Calculated properties

| Formula | Case | Functional | Remark | Molecular adsorption energy (negative if bound) [eV] |
|---|---|---|---|---|
| clean (100)-oriented TiN surface | H2 adsorbed on a full inhibitor layer of diethyl sulfide (bound by Et2S → C2H5S* + C2H5*; 2.2 per nm²), 1.78 nm² supercell | rev-vdW-DF2//r2SCAN+rVV10 | r2SCAN+rVV10 missed its lab check on layers' densities and losses | -0.09 |